Computed values

| compound | symmetry | case | method | remark | result |
|---|---|---|---|---|---|
| PtS2Cl2 | No. 12 | freestanding sheet, 1L | TASK | - | VBM depth below vacuum 7.12 eV |
| W7Mo5 | No. 65 | neutral tungsten vacancy (site 3 of 3), 24-atom supercell | r²SCAN | - | DOS within ~0.4 eV of EF 0.561 states/eV per atom |
| MgLaCuP2 | P3m1 | - | HSE06 | - | unit-cell edge length a 4.159 Å; c-axis lattice parameter 6.890 Å; theoretical density 4.646 g/cm^3; average nearest-neighbour interatomic distance 2.587 Å; separation of the closest pair of atoms 2.485 Å |
| ordered Ta0.5Nb0.5W0.5Mo1.5 (100) | No. 11 | 13.5 Å thick film | r²SCAN+SOC | doubtful | DOS within ~0.2 eV of EF 0.609 states/eV per atom |
| ordered W0.5Mo0.5Se0.5Te1.5 | No. 156 | - | PBEsol | - | calculated largest energy gap near the Fermi level 0.401 eV; calculated ε(lowest unoccupied) − ε(highest occupied) 0.401 eV |
| ZrV2Ru3 | No. 123 | - | SevenNet-0 (machine-learned potential) | - | ΔHf -0.33 eV atom⁻¹ |
| La2YSn | No. 123 | neutral yttrium vacancy, 32-atom supercell | HISS | - | DOS within ~0.4 eV of EF 0.971 states/eV per atom |
| FeCoNi (110) | No. 123 | 3.5 Å thick film | r²SCAN | - | electron work function 4.68 eV |
| MgLa2Pd3As4 | No. 115 | neutral lanthanum vacancy, 40-atom supercell | optB88-vdW | - | DOS within ~0.4 eV of EF 0.362 states/eV per atom |
| Zn3S2Se (10-10) | No. 157 | 17.3 Å thick film | HSE06 | - | electron affinity χ 3.39 eV |
| InAu2Sb (11-20) | No. 166 | 10.4 Å thick film | r²SCAN | doubtful: the cell's symmetry or starting geometry may have kept it from a lower structure | specific surface energy 0.66 J m-2 |
| Hf4Ni4Bi3Sb | No. 42 | - | r²SCAN | doubtful: it includes the strain energy of another functional's geometry | energy of mixing ΔE_mix (reference states: HfNiBi and HfNiSb, both in space group Pmma) -2.121 meV/atom |
| Zr4C2NO | No. 65 | - | r²SCAN | - | theoretical density 6.924 g/cm^3; average nearest-neighbour interatomic distance 2.297 Å; unit-cell edge length a 6.593 Å; cell length b 9.280 Å; c-axis lattice parameter 3.284 Å; average nearest-neighbor distance around C (CN = 6) 2.325 Å |
| TaV4Ni | No. 65 | - | PET-OMat-S (machine-learned potential) | - | ΔHf -0.05 eV atom⁻¹ |
| InGaWO6 | P-421m | neutral Ga-on-W antisite, 36-atom cell, from the pure elements | PBEsol | - | formation energy 7.44 eV |
| Pt2Ag7 | No. 189 | - | EAM (force field) | - | bulk modulus B 122 GPa |